Simulation summary

When intermetallic IrCo<sub>7</sub> (space group Fm-3m, no. 225) is calculated with optB86b-vdW, the volume is 11.2 Å3/atom.